Simulation summary

Compound  Symmetry  System  Method  Remark  Energetic preference for the best step site over the best terrace site (positive for accumulation at steps) [eV]  Change in step energy per unit length on moving Mo from the terrace to the step [meV/Å]  Base-10 logarithm of the occupation of the most favourable step site relative to the most favourable terrace site (dilute Boltzmann approximation, 25 °C)  Base-10 logarithm of the occupation of the most favourable step site relative to the most favourable terrace site (dilute Boltzmann approximation, 200 °C)  Base-10 logarithm of the occupation of the most favourable step site relative to the most favourable terrace site (dilute Boltzmann approximation, 400 °C)
tungsten  Im-3m  molybdenum impurity atom on the (110) facet, non-reconstructed (5 4 -1) slab, steps ∥ [1-11], 11.6 Å terraces, 8.2 Å of step per Mo atom  RPBE on rescaled PBEsol geometries  the same calculation in r2SCAN+rVV10 missed its lab check  0.16  -19  2.6  1.7  1.2